Calculated properties

PdNiSn2 (P4mm), +4.5% (001) biaxial strain; LAK; density of states within about 0.2 eV of the Fermi level 0.422 states/eV per atom; mean Fermi velocity 5.491 10⁵ m/s